{"compound": "Pt3Ni4", "space_group": "R-3m", "method": "PET-OMat-S (machine-learned potential)", "wavenumber of the lowest-lying optical phonon at the Brillouin zone centre (negative if imaginary) [cm-1]": 33.90}